Calculated properties

At the RPBE on r²SCAN+rVV10 geometries level, a short-circuited Mo(110)/wurtzite Al0.67Sc0.33N(0001)/Mo(110) capacitor (8 cation planes thick, ordered alloy with zigzag chains of the rarer cation, bcc Mo strained to fit the film, abrupt single-domain model, with 1 N removed and 1 O added for each outermost cation at its top interface, polarized away from the top interface) (remark: not checked against measurements; includes any change in the interface's reconstruction) shows an energy of replacing N at the stoichiometric interface, relative to N2 and O2 at 0 K, uncorrected of -2.34 eV per N replaced.